Computed values

Ru(0001) fully covered with fcc-site H, surface Ru atom (bonded to 2 H and 9 Ru; level with the adsorbate-free surface's top heavy atom; one of 2 alike) beside reacted NH2 (turned into NH3 (with H from the slab, on Ru)), θ = 0.99 nm⁻² by r2SCAN ΔSCF on r2SCAN+rVV10 geometries (remark: other products may be lower) → core-level Ru 3d5/2 binding energy (from the Fermi level, calibrated to one measured line) 279.71 eV, core-level Ru 3d5/2 binding-energy shift (relative to the substrate's own line) -0.28 eV, initial-state part of the Ru 3d5/2 shift (relative to the substrate's own line) -0.23 eV, final-state (screening) part of the Ru 3d5/2 shift (relative to the substrate's own line) -0.05 eV
bare RuAl (110) substrate, surface Ru atom (bonded to 6 Al and 4 Ru, and to N of the adsorbate; 0.1 Å above the adsorbate-free surface's top heavy atom; one of 2 alike) beside intact adsorbed N2H4, θ = 1.00 nm⁻² by RPBE ΔSCF on r2SCAN+rVV10 geometries (remark: its lab check passed, but had no case like this; its calibration, in a metal, may not carry over) → core-level Ru 3d5/2 binding energy (from the Fermi level, calibrated to one measured line) 278.90 eV